DFT results

Task: estimate the DFT-r2SCAN result for Cu2ZnO4 [I41/a].
Answer: dNN(Cu–O) 1.82 angstrom and dNN(Zn–O) 2.13 angstrom

Task: estimate the r2SCAN+rVV10 result for Nb2RbPSe10 [Pc, no. 7].
Answer: dNN(P–Se) 2.15 angstrom, closest Se–Se contact distance 2.30 angstrom, dNN(Nb–Se) 2.61 angstrom and dNN(Rb–Se) 3.52 angstrom

Q: What does r2SCAN+U give for SrCaMnF6 [P312]?
A: The dNN(Mn–F) is 2.14 angstrom, the dNN(Ca–F) is 2.29 angstrom and the dNN(Sr–F) is 2.40 angstrom.

Q: What does DFT-r2SCAN give for Sc4CSb2 [I4/mmm, no. 139]?
A: The dNN(Sc–C) is 2.22 angstrom and the dNN(Sc–Sb) is 2.99 angstrom.

Q: What does r2SCAN+rVV10 give for C11H18Cl2N4OPdS [P-1, no. 2]?
A: The dNN(H–C) is 1.08 angstrom, the dNN(N–C) is 1.35 angstrom, the dNN(O–S) is 1.51 angstrom, the dNN(Pd–C) is 1.96 angstrom and the dNN(Pd–Cl) is 2.38 angstrom.

Q: What does r2SCAN+rVV10 give for HfAg2Tl2Se4 [C2/m, no. 12]?
A: The dNN(Ag–Se) is 2.59 angstrom, the dNN(Hf–Se) is 2.72 angstrom and the dNN(Tl–Se) is 3.24 angstrom.

Task: estimate the DFT-r2SCAN result for Mg6ZnAl [P-6m2].
Answer: closest Mg–Mg contact distance 3.00 angstrom, dNN(Mg–Zn) 3.01 angstrom and dNN(Mg–Al) 3.02 angstrom

Task: estimate the DFT-r2SCAN result for RhBa4O6 [R-3c, no. 167].
Answer: dNN(Rh–O) 2.07 angstrom and dNN(Ba–O) 2.61 angstrom